Within PBEsol on HSE06 geometries, Y on Al's site next to interstitial N in wurtzite AlN in P63mc (charge +1, spin 1, about C1 symmetry, nucleus: Al with 4 N at 1.84 to 1.88 Å, 2.75 Å from the atom with the most spin) (remark: the isotropic part lacks core polarization) is found to have a ²⁷Al Fermi contact coupling A_iso of 31.0 MHz and a b(²⁷Al) = (A∥ − A_iso)/2 of 5.12 MHz. Within DFT-HSE06, a complex of the O self-interstitial and Y at the Al position in alpha-aluminum oxide in R-3c (charge -1, spin 1/2, about C1 symmetry, nucleus: Al with 6 O at 1.84 to 2.02 Å, 1.84 Å from the atom with the most spin) (remark: this charge is never the stable one; the isotropic part lacks core polarization) is found to have a ²⁷Al Fermi contact coupling A_iso of -17.6 MHz and a b(²⁷Al) = (A∥ − A_iso)/2 of 1.02 MHz. Al on C's site next to N on C's site in C in Fd-3m (charge +1, spin 1/2, about Cs symmetry, nucleus: Al with 1 N at 1.76 Å and 3 C at 1.76 to 1.80 Å, part of the defect, 1.79 Å from the atom with the most spin) was studied in DD-PBE0 on HSE06 geometries (remark: probably depends on the cell's size; the isotropic part lacks core polarization), where its ²⁷Al Fermi contact coupling A_iso equals -34.0 MHz and its b(²⁷Al) = (A∥ − A_iso)/2 equals 20.1 MHz. Within PBEsol on HSE06 geometries, Al on Zr's site next to Y on Zr's site in HfZrO4 in Pc (polar orthorhombic phase, Hf and Zr in alternate (001) planes, charge -1, spin 1/2, about C1 symmetry, nucleus: Al with 6 O at 1.91 to 2.01 Å, part of the defect, 1.91 Å from the atom with the most spin) (remark: this charge is never the stable one; the isotropic part lacks core polarization) is found to have a ²⁷Al Fermi contact coupling A_iso of -24.1 MHz and a b(²⁷Al) = (A∥ − A_iso)/2 of 0.81 MHz.